First-principles data

ordered Ga₀.₅Al₀.₅As (11-20) surface (space group No. 156), slab thickness = 6.0 Å by PET-OMat-S (machine-learned potential) => surface energy 0.59 J/m²
PtNiGeSi (100) surface (space group No. 4), slab thickness = 4.9 Å by DFT (PBE) => work function 4.67 eV
platinum(IV) sulfide (space group No. 164), atomically thin sheet, 4-layer-thick film by LDA (VWN) => computed E_g (direct) 0.925 eV
molybdenum monophosphide (space group No. 187), with +2% equibiaxial strain applied parallel to (0001) by DFT (PBE) => unit cell dimension a 3.308 Å, c-axis length 3.156 Å; vs expt.: unstrained MoP (hP2, P-6m2): a = 3.23 Å
ordered Ge₁.₅Si₁.₅N₄ (space group No. 9), substitutional In on the Ge site (site 2 of 3), 1 of 6 replaced by DFT (PBE) (remark: doubtful: the moment doesn't fit the electron count, so bands are partly filled on this k-mesh) => net μ_spin per cell 0.898 μB, max. atomic spin moment m_s 0.081 μB
Be₃ZnS₂Te₂ (space group No. 160) by DFT (PBEsol) (remark: doubtful: it includes the strain energy of another functional's geometry) => formation enthalpy -0.58 eV/atom
GeSi₅ (space group No. 156), neutral Ge self-interstitial, 36-atom supercell, Ge-rich conditions by SevenNet-0 (machine-learned potential) => defect formation enthalpy ΔH_f 2.47 eV
HgZnSSe (11-20) surface (space group No. 156), slab thickness = 6.1 Å by rSCAN => E_vac − E_CBM 4.25 eV
HFeSe₂ (space group No. 58), with +0.8% equibiaxial strain parallel to (001) in the ordered crystal's frame by DFT (PBEsol) => max. atomic spin moment m_s 0.732 μB
InGa₂As₃ (space group No. 8), substitutional S on the As site (next to 4 Ga), in-plane biaxial strain of +0.8%, (10-10) orientation (pseudocubic {211}), 1-in-12 substitution by DFT (PBEsol) (remark: doubtful) => substitution energy E_sub -0.01 eV
Ti₂VSnS₄Se₄, atomically thin sheet by DFT (PBE) (remark: doubtful: it includes the strain energy of another functional's geometry) => ΔE_mix vs. isostructural 2D TiSnS₂Se₂ and 2D TiVS₂Se₂ 32.53 meV atom⁻¹
RuIr (11-20) surface (space group No. 187), slab thickness = 5.4 Å by DFT (PBEsol) => surface energy 3.73 J/m²